First-principles data

Formula & Symmetry & Method & Result & expt. \\
\hline
Sr2Mg2GeSi & P-6m2 & r2SCAN shifted to the HSE06 gap & refractive index at 589 nm (across c) 4.08; refractive index at 589 nm (along c) 2.28 & - \\
CdScF5 & C2/c & DFT-r2SCAN & distance to the next valence band 0.20 eV & - \\
Pd8InGe2 & Immm & DFT-r2SCAN & mean Bader charge (Pd) -0.22 e; mean Bader charge (In) 0.84 e; mean Bader charge (Ge) 0.48 e & - \\
Ag4InSc5 & No. 123 & DFT-r2SCAN & nearest neighbours (Sc–Ag) 2.94 Å; nearest neighbours (Sc–In) 3.09 Å & - \\
Br5Fr4Tl & No. 79 & r2SCAN+rVV10 shifted to the HSE06 gap & refractive index at long wavelengths 1.74; electronic permittivity 3.04; refractive index at 589 nm 1.78; birefringence at long wavelengths 0.002; birefringence at 589 nm 0.000; Abbe number 27 & - \\
AlLaMgPt & No. 36 & DFT-r2SCAN & absorption of a small sphere in water (400 to 700 nm) 17 μm²/μm³; absorption of a small sphere in water (700 to 1350 nm) 5.9 μm²/μm³ & - \\
Au6GeZn8 & No. 148 & DFT-r2SCAN & elastic constant (C15) 8.3 GPa & - \\
BrCu2Te & No. 99 & r2SCAN+rVV10 & mean Bader charge (Cu) 0.31 e; mean Bader charge (Te) -0.11 e; mean Bader charge (Br) -0.50 e & - \\
Bi2O3 (bismuth trioxide) & No. 6 & DFT-r2SCAN & hole mass (at 3° from c) 1.7 m_e; hole mass (along b) 2.1 m_e; hole mass (at 3° from the normal to the bc plane) 2.9 m_e & - \\
Na2PaTe4Y & No. 10 & r2SCAN+rVV10 & mean Bader basin volume (Na) 10.0 Å³; mean Bader basin volume (Y) 16.7 Å³; mean Bader basin volume (Pa) 24.4 Å³; mean Bader basin volume (Te) 47.4 Å³ & - \\
Mo2As3P & Cm & DFT-r2SCAN & mean Bader charge (Mo) 0.78 e; mean Bader charge (As) -0.37 e; mean Bader charge (P) -0.46 e & - \\
W2SeS3 & Pm & r2SCAN shifted to the HSE06 gap + SOC & refractive index at 589 nm (perpendicular to the ab plane) 3.05; refractive index at 589 nm (along b) 4.43; refractive index at 589 nm (along a) 4.43 & - \\
Ce2Rb2Se6Ti & No. 12 & r2SCAN+rVV10 & site moments (Ce) 0.97 μB; site moments (Ti) 0.08 μB & - \\
AsCrS4 & No. 12 & DFT-HSE06 & calculated least direct gap 0.63 eV & - \\
B8Co3Cr3 & No. 25 & DFT-r2SCAN & net moment 0.03 μB per atom & - \\
I8K2Sr3 & No. 12 & r2SCAN+rVV10 & electron density of states mass 0.59 m_e; effective density of conduction states at 300 K 1.1e+19 per cm³; distance to the next conduction band 0.10 eV; hole mass 7.4 m_e; hole density of states mass 12 m_e; effective density of valence states at 300 K 9.8e+20 per cm³ & - \\
BaCaIP & No. 160 & r2SCAN+rVV10 & energy of formation -1.65 eV per atom & - \\
Ni3RuV2 & No. 65 & DFT-r2SCAN & quadrupole coupling size (Ru) 55.2 MHz; highest NQR line (Ru) 16.5 MHz & - \\
ThCl4 & I41/a & r2SCAN+rVV10 shifted to the HSE06 gap & refractive index at long wavelengths 1.92; electronic permittivity 3.70; refractive index at 589 nm 1.96; birefringence at long wavelengths 0.052; birefringence at 589 nm 0.058; Abbe number 34 & - \\
VO2 & Pnma & DFT-HSE06 & calculated band gap 2.33 eV & VO2 (phase not stated): band gap 0.61 eV (semiconducting phase, from analysis of transport data, electrical measurements) \\
Ca3NiO6Ti & No. 167 & r2SCAN+U shifted to the HSE06 gap & refractive index at long wavelengths 2.01; electronic permittivity 4.04; refractive index at 589 nm 2.06; birefringence at long wavelengths 0.083; birefringence at 589 nm 0.096; Abbe number 29 & - \\
C14H13BrClN3O3 & No. 2 & r2SCAN+rVV10 & field gradient Vzz (Br) 76.6 ×10²¹ V/m²; field gradient's asymmetry (Br) 0.12; quadrupole coupling size (Br) 572 MHz; highest NQR line (Br) 287 MHz; field gradient Vzz (Cl) 35.2 ×10²¹ V/m²; field gradient's asymmetry (Cl) 0.08 & - \\
BiEuO9W2 & No. 62 & r2SCAN shifted to the HSE06 gap & onset of direct absorption at 1 per μm 2.84 eV; calculated onset above band gap 0.05 eV; onset of direct absorption at 10 per μm 6.46 eV; direct absorption at 589 nm 0.00 per μm; efficiency of an ideal solar cell 0.5 μm thick by direct absorption 5.6 % & - \\
LiAsF6·3H2O & P63mc & r2SCAN+rVV10 shifted to the HSE06 gap & refractive index at 589 nm (across c) 1.44; refractive index at 589 nm (along c) 1.41 & - \\
Ga2NbTi3 & No. 123 & DFT-r2SCAN & nearest neighbours (Ti–Ga) 2.73 Å; nearest neighbours (Ti–Nb) 2.80 Å & - \\
CaBiGa2O6 & R3 & DFT-r2SCAN & electrons per atom (filled shells, Ga 4p) 0.8; band centre from the valence band top (filled shells, Ga 4p) -4.16 eV; electrons per atom (filled shells, O 2p) 5.0; band centre from the valence band top (filled shells, O 2p) -2.67 eV & - \\
BeF3Rb & No. 19 & DFT-r2SCAN & quadrupole coupling size (Be) 0.481 MHz; highest NQR line (Be) 0.260 MHz & - \\
Sr6Ag2N & P21/c & DFT-r2SCAN & field gradient Vzz (Ag) 4.51 ×10²¹ V/m²; field gradient's asymmetry (Ag) 0.34; field gradient Vzz (N) 0.61 ×10²¹ V/m²; field gradient's asymmetry (N) 0.92; quadrupole coupling size (N) 0.302 MHz; highest NQR line (N) 0.295 MHz & - \\
Ag2CaF8Ru & No. 10 & DFT-r2SCAN & net moment 0.00 μB per atom & - \\
Pd3Se4 & R-3m & r2SCAN+rVV10 & volume 19.5 Å³ per atom & - \\
GaNiRuZr & No. 216 & DFT-r2SCAN & absorption of a small sphere in water (400 to 700 nm) 11 μm²/μm³; absorption of a small sphere in water (700 to 1350 nm) 5.5 μm²/μm³ & - \\
GeRh2Sb & No. 31 & DFT-r2SCAN & energy of formation -0.55 eV per atom & - \\